Computed values

* half-Heusler SnIrTi: r2SCAN CIELAB lightness L* 80, color coordinate a* -4, CIE b* 6, chroma C* 8